Simulation summary

- BaInAlSe₄ in P4/nbm, No. 125: DD-RSH-CAM with spin-orbit coupling calculated DD-RSH-CAM E_g(min. direct) − E_g(fundamental) 0.36 eV
- AlAs₃O₆ in Cmc2₁, No. 36: r²SCAN+rVV10 calculated density 4.02 g/cc, formation energy with respect to competing phases 220 meV atom⁻¹, cohesive energy (E_coh) 4.60 eV per atom